{"formula": "YRuGa3", "sg": "Pm-3m", "case": "r2SCAN structure", "xc": "r2SCAN + Boltzmann transport with a constant mean free path", "remark": "this method missed its lab check; the mean Hall coefficient's sign depends on the scattering that is assumed; the bands' parts of the mean Hall coefficient nearly cancel, so unequal scattering could change even its sign", "ordinary Hall effect (OHE) coefficient at 295 K (weak field, negative for electrons) [×10⁻¹⁰ m³/C]": 2.44}